Simulation summary

formula  space group  system  theory  remark  result
ZnAlON  Pmc21  (010) surface  r²SCAN+rVV10  -  semilocal electron affinity 3.73 eV; semilocal ionisation energy 6.19 eV
cubic CuAl5O8 (100) surface  F-43m  -  r²SCAN+rVV10  may be polar  surface energy 1.4 J/m2
monoclinic Ba2(CN2)I2  C2/m  -  G0W0 with the Bethe-Salpeter equation (from r²SCAN)  -  energy of the lowest direct exciton by G0W0 and the Bethe-Salpeter equation 4.77 eV; calculated binding energy of the exciton that the optical gap counts 1.10 eV
C40 TaGe2 (11-21) surface  -  -  r2SCAN  -  adsorption energy of whole H2 in r2SCAN -0.56 eV
Pb5S2Br6  C2/m  -  r²SCAN+rVV10  -  calculated band gap 2.0 eV
cubic Sr3ZnSe4  P-43m  -  HSE06  -  calculated band gap 2.6 eV
monoclinic PdNb2O6  C2/c  -  r²SCAN+U+rVV10  -  net moment 0.0 μB/atom
monoclinic CdSnAsP  Cc  start: r²SCAN  GW (G₀W₀@r²SCAN)  -  calculated band gap 0.6 eV
rhombohedral Nb4Ru (11-20) surface  R-3m  -  r2SCAN  -  adsorption energy of whole H2O in r2SCAN -0.79 eV
Nb2MnFe3  P63/mmc  (11-20) surface  r2SCAN  -  surface energy 2.6 J/m2
Ti5Al2CN2  R3m  -  r2SCAN  -  energy of formation -1.2 eV/atom
o-Zr3N4  -  -  r²SCANh  -  net moment 0.0 μB/atom
orthorhombic ZnGa (001) surface  Cmcm  -  r2SCAN  -  work function 4.2 eV
trigonal TlFeMo2O8  P-3  -  r²SCAN+U+rVV10  -  calculated band gap 2.9 eV
AuSc3O6  P-1  -  HSE06  -  calculated band gap 3.5 eV
orthorhombic CoTeO3  Pnma  -  r²SCAN+U+rVV10  -  net moment 0.0 μB/atom